Simulation summary

| Formula | Space group | System | Method | Result |
|---|---|---|---|---|
| InGaBN3 | Cm | - | r2SCAN meta-GGA | calculated minimum direct energy gap 1.631 eV |
| ZrTaB2 | P4/mmm | on the lattice of ZrTaC2 | r2SCAN meta-GGA | average nearest-neighbor distance 2.285 Å; mean distance between the boron site and the 6 closest atoms 2.289 Å |